Simulation summary

With r²SCAN+rVV10, we obtain for NbS$_{2}$Cl$_{2}$ [C2/m, no. 12] a B/G ratio of 1.64, a longitudinal sound velocity v$_{L}$ of 3.99 km s⁻¹, a shear wave velocity of 2.31 km s⁻¹, an average elastic wave velocity v$_{m}$ of 2.57 km s⁻¹, a Debye temperature θ$_{D}$ of 274 K and a minimal lattice thermal conductivity (k$_{min}$) of 0.62 W/m·K.
With r2SCAN meta-GGA, we obtain for cobalt triphosphide (CoP$_{3}$) [Im$\bar{3}$, no. 204] a B/G ratio of 1.21, a longitudinal sound velocity v$_{L}$ of 8.65 km s⁻¹, a shear wave velocity of 5.43 km s⁻¹, an average elastic wave velocity v$_{m}$ of 5.98 km s⁻¹, a Debye temperature θ$_{D}$ of 735 K and a minimal lattice thermal conductivity (k$_{min}$) of 1.9 W/m·K.
Calculations on GaZn$_{4}$Pd$_{3}$La$_{2}$ [P$\bar{4}$m2, no. 115] with r2SCAN meta-GGA (remark: metallic, and in good metals electrons carry most of the heat) yield a B/G ratio of 6.36, a longitudinal sound velocity v$_{L}$ of 3.75 km s⁻¹, a shear wave velocity of 1.35 km s⁻¹, an average elastic wave velocity v$_{m}$ of 1.54 km s⁻¹, a Debye temperature θ$_{D}$ of 170 K and a minimal lattice thermal conductivity (k$_{min}$) of 0.50 W/m·K.
With r²SCAN+rVV10, we obtain for Hg3Se2S [Cc] a B/G ratio of 4.41, a longitudinal sound velocity v$_{L}$ of 3.04 km s⁻¹, a shear wave velocity of 1.27 km s⁻¹, an average elastic wave velocity v$_{m}$ of 1.43 km s⁻¹, a Debye temperature θ$_{D}$ of 141 K and a minimal lattice thermal conductivity (k$_{min}$) of 0.34 W/m·K.